| Crystal | Symmetry | Functional | Remark | Result |
|---|---|---|---|---|
| Ge₂MnRhSr | I4̄m2 | r2SCAN | - | maximum sphere-projected spin moment 3.50 Bohr magnetons |
| BaCoO₇P₂ | P1̄ | r²SCAN+U | - | Curie–Weiss θ -5.3 K |
| Fe₄Nb₅P₄ | I4/m | r2SCAN | - | average net Bader charge per Nb atom 1.00 e; average net Bader charge per Fe atom 0.19 e; average net Bader charge per P atom -1.44 e |
| Ac₃GaSi₃ | Imm2 | r2SCAN | - | average volume per atom 27 Å³/atom |
| HfNTi₄ | C2/c | r2SCAN | metallic, and in good metals electrons carry most of the heat | Pugh's ratio B/G 1.90; longitudinal speed of sound 5.97 km/s; transverse speed of sound 3.32 km/s; Debye-averaged speed of sound 3.70 km/s; T_D 439 K; κ_min 1.1 W/(m·K) |
| BaFTe | C2/m | r²SCAN+rVV10 | - | CBM effective mass 2.60 m_0 |
| AgHgAlF6 | P-31c | r2SCAN | - | energy above the convex hull 50 meV atom⁻¹; cohesive energy per atom 3.83 eV atom⁻¹; theoretical density 5.93 g/cm^3; ΔE_f with SOC -2.470 eV atom⁻¹ |
| AsGeInS | P3m1 | r²SCAN+rVV10 | - | Pugh's ratio B/G 1.58; longitudinal speed of sound 3.51 km/s; transverse speed of sound 2.06 km/s; Debye-averaged speed of sound 2.28 km/s; T_D 232 K; κ_min 0.49 W/(m·K) |
| Al₂Au₆Ge | C2/m | r2SCAN | - | avg. Im ε_inter for λ from 800 to 2500 nm 56 |
| Co₂FeSi | P4/mmm | r2SCAN | - | bulk modulus B_0 209 GPa |
| TiZn₈Zr₃ | P3m1 | r2SCAN | - | saturation magnetization 0.28 T; spin polarization at E_F -15 % |
| HOTl | P2₁ | r²SCAN + SOC | - | spin-orbit-induced spin splitting in the valence band 11 meV; conduction-band spin splitting Δ_c 13 meV; conduction band spin splitting parameter α_c 0.37 eV Å |
| BiInO₂ | R3̄m | r2SCAN | - | formation enthalpy -1.4 eV atom⁻¹ |
| Ag₂Se₅Te₂ | Ima2 | r²SCAN+rVV10 | - | energy above the convex hull 75 meV atom⁻¹; cohesive energy per atom 2.75 eV atom⁻¹; theoretical density 5.76 g/cm^3; ΔE_f with SOC 0.015 eV atom⁻¹ |
| Mg₂Pd₃Zn₃ | Pmmm | r2SCAN | - | resistivity–mean free path product along the worst axis 10.7 ×10⁻¹⁶ Ω m² |
| Pd14AuTe | Amm2 | r2SCAN | - | average volume per atom 16 Å³/atom |
| Tl2YNpSe4 | P2/m | r²SCAN+rVV10 shifted to the HSE06 gap | - | index of refraction for b-polarized light (589 nm) 2.67; refractive index at 589 nm normal to the ab plane 2.91; refractive index along the a axis at 589 nm 3.10 |
| H₆Li₂NaRh | P3̄m1 | r2SCAN | - | energy above the convex hull 31 meV atom⁻¹; cohesive energy per atom 2.79 eV atom⁻¹; theoretical density 2.09 g/cm^3 |
| AmO₆Sr₂Ta | P2₁/c | HSE06 | - | calculated smallest direct band-gap energy E_g,dir 3.14 eV |
| Ge₂IrSc₆ | P6̄2m | r2SCAN | - | n(Ge 4p) per atom summed over filled states 3.5; occupied Ge 4p band center relative to the Fermi level -2.50 eV |
| HfRh | Immm | r2SCAN | - | reflectivity at 450 nm 44 %; reflectivity at 550 nm 50 %; reflectivity at 633 nm 54 %; reflectivity at 650 nm 54 % |
| In₄Rb | I4/mmm | r2SCAN | - | CIELAB lightness 82; a* coordinate in CIELAB color space -4; yellowness (b*) 7; C* 8 |
| F₇MoTl₃ | Cm | r²SCAN+U | - | energy above the convex hull 13 meV atom⁻¹; theoretical density 6.86 g/cm^3; ΔE_f with SOC -2.294 eV atom⁻¹ |
| K₂Mn(SO₄)₂·2H₂O | P1̄ | r²SCAN+U | - | n(K 3p) per atom summed over filled states 6.0; mean energy of the filled potassium 3p states measured from the valence band edge -11.99 eV; n(Mn 3d) per atom summed over filled states 5.2; mean energy of the filled manganese 3d states measured from the valence band edge -1.93 eV; n(H 1s) per atom summed over filled states 0.4; mean energy of the filled hydrogen 1s states measured from the valence band edge -8.34 eV |